Calculated properties

At the r2SCAN meta-GGA level, Ta2MnFe5B2 [P4/mbm] shows a ΔH_f of -0.21 eV/atom.
According to r2SCAN+rVV10, NaYI4 [P2/m, #10] has a ΔH_f of -1.56 eV/atom.
According to r2SCAN+rVV10, Cs2RbSeF [P4/mmm, #123] has a ΔH_f of -1.93 eV/atom.
At the r2SCAN meta-GGA level, LaRuIr2Ga4 [R-3m] shows a ΔH_f of -0.60 eV/atom.
At the r2SCAN meta-GGA level, BaPt6B4 [P-3m1, #164] shows a ΔH_f of -0.50 eV/atom.
According to r2SCAN+rVV10, C14H12O4 [P-1, #2] has a ΔH_f of -0.28 eV/atom.
According to r2SCAN+rVV10, Ba3MnPuS6 [R-3c, #167] has a ΔH_f of -2.10 eV/atom.
According to r2SCAN+U, KNa2CoO4 [I-42m] has a ΔH_f of -1.33 eV/atom.